Computed values

1. MgAl₂TeO₆ (C2/c): DFT (r2SCAN) root-mean-square displacement of Mg along one axis at 298 K 0.080 angstrom, root-mean-square displacement of Al along one axis at 298 K 0.067 angstrom, root-mean-square displacement of Te along one axis at 298 K 0.064 angstrom, root-mean-square displacement of O along one axis at 298 K 0.080 angstrom
2. AgCoO₂ (P6₃/mmc): r2SCAN+U specific heat at constant volume at 298 K 0.366 J/(g K)